Al2Ti5N3 (space group R-3m)
functional: r2SCAN
bulk modulus B: 182 GPa